GaAlNP (Pm) / DFT (PBEsol) / minimum first-shell coordination distance d_min of N 1.884 Å / distance from nitrogen to the furthest atom in its first coordination sphere 2.169 Å
Al3GaN4 (Pm) / DFT (PBEsol) / minimum first-shell coordination distance d_min of N 1.881 Å / distance from nitrogen to the furthest atom in its first coordination sphere 1.958 Å
Mo2N5W3 (Cm) / r2SCAN meta-GGA / minimum first-shell coordination distance d_min of N 2.127 Å / distance from nitrogen to the furthest atom in its first coordination sphere 2.263 Å
Sn3GeSi2N8 (Pm) / DFT (PBE) / minimum first-shell coordination distance d_min of N 1.733 Å / distance from nitrogen to the furthest atom in its first coordination sphere 2.086 Å
Ca4GeN4 (P21/c) / r2SCAN meta-GGA / minimum first-shell coordination distance d_min of N 1.883 Å / distance from nitrogen to the furthest atom in its first coordination sphere 1.946 Å
Ge3N8Si3 (Cc) / DFT (PBEsol) / minimum first-shell coordination distance d_min of N 1.728 Å / distance from nitrogen to the furthest atom in its first coordination sphere 1.864 Å
InGa3Al4N8 (Cm) / r2SCAN meta-GGA / minimum first-shell coordination distance d_min of N 1.828 Å / distance from nitrogen to the furthest atom in its first coordination sphere 2.128 Å
CN5Ta6 (P2/m) / DFT (PBEsol) / minimum first-shell coordination distance d_min of N 2.177 Å / distance from nitrogen to the furthest atom in its first coordination sphere 2.225 Å
InN5Sc3Y (Cm) / DFT (PBEsol) / minimum first-shell coordination distance d_min of N 2.179 Å / distance from nitrogen to the furthest atom in its first coordination sphere 2.435 Å
AlGa5In2N8 (Cm) / DFT (PBEsol) / minimum first-shell coordination distance d_min of N 1.882 Å / distance from nitrogen to the furthest atom in its first coordination sphere 2.159 Å
GeN4Si2 (P2_1/m) / DFT (PBE) / minimum first-shell coordination distance d_min of N 1.740 Å / distance from nitrogen to the furthest atom in its first coordination sphere 1.866 Å
Hf2Mo3N8Ti3 (Pm) / DFT (PBE) / minimum first-shell coordination distance d_min of N 2.074 Å / distance from nitrogen to the furthest atom in its first coordination sphere 2.545 Å
HfN5Nb2Ta2 (I4mm), +0.75% biaxial strain in the (001) plane / DFT (PBEsol) (remark: doubtful) / minimum first-shell coordination distance d_min of N 2.141 Å
BN2Na3 (P2_1/c) / r2SCAN meta-GGA / minimum first-shell coordination distance d_min of N 1.347 Å / distance from nitrogen to the furthest atom in its first coordination sphere 1.348 Å
CHf2N4Nb3 (Cm) / DFT (PBEsol) / minimum first-shell coordination distance d_min of N 2.153 Å / distance from nitrogen to the furthest atom in its first coordination sphere 2.369 Å
C3HfN3Ti5 (Cm) / r2SCAN meta-GGA / minimum first-shell coordination distance d_min of N 2.112 Å / distance from nitrogen to the furthest atom in its first coordination sphere 2.231 Å
NOTa (C2/m) / DFT (PBE) / minimum first-shell coordination distance d_min of N 1.921 Å / distance from nitrogen to the furthest atom in its first coordination sphere 2.224 Å
Al3Ga5N8 (Cm) / DFT (PBEsol) / minimum first-shell coordination distance d_min of N 1.891 Å / distance from nitrogen to the furthest atom in its first coordination sphere 1.958 Å
Ga2AlBN4 (Cm) / rVV10 / minimum first-shell coordination distance d_min of N 1.441 Å / distance from nitrogen to the furthest atom in its first coordination sphere 1.822 Å
Ge2HfN4 (Pm) / DFT (PBEsol) / minimum first-shell coordination distance d_min of N 1.833 Å / distance from nitrogen to the furthest atom in its first coordination sphere 2.112 Å
Hf2Zr3N5 (C2/m) / DFT (PBEsol) / minimum first-shell coordination distance d_min of N 2.227 Å / distance from nitrogen to the furthest atom in its first coordination sphere 2.301 Å
As3Ga5N2 (C2) / DFT (PBEsol) / minimum first-shell coordination distance d_min of N 1.973 Å / distance from nitrogen to the furthest atom in its first coordination sphere 2.028 Å
Ge2N8SiSn3 (Pm) / r2SCAN meta-GGA / minimum first-shell coordination distance d_min of N 1.729 Å / distance from nitrogen to the furthest atom in its first coordination sphere 2.092 Å
YScGa2N4 (Cm) / DFT (PBE) / minimum first-shell coordination distance d_min of N 1.983 Å / distance from nitrogen to the furthest atom in its first coordination sphere 2.341 Å